Computed values

r2SCAN meta-GGA run on rhombohedral PbSnSTe in R3m, (11-20) surface plane, 8.6 Å thick layer (remark: doubtful: it includes the strain energy of another functional's geometry) finished: surface energy = 0.20 J/m²
r2SCAN meta-GGA run on orthorhombic aluminium niobate in Pbcn finished: lattice constant a = 4.478 Å, lattice constant b = 11.30 Å, lattice constant c = 4.760 Å, density = 5.072 g/cm³, mean distance to the nearest neighbour = 1.883 Å, shortest distance between two atoms = 1.876 Å